First-principles data

MgAgAs-type ErNiSb, (110) in-plane biaxial strain of +2% / DFT (r2SCAN) / net spin moment: 1.00 μB per atom
orthorhombic Cd5Cu (Cmmm), 2 GPa / DFT (r2SCAN) / unit-cell parameter a: 4.252 Å / b-axis length: 12.58 Å / lattice parameter c: 4.275 Å / crystallographic density D_x: 9.086 g/cc / mean nearest-neighbour distance: 2.927 Å / shortest Cu–X distance (X in the first shell): 2.928 Å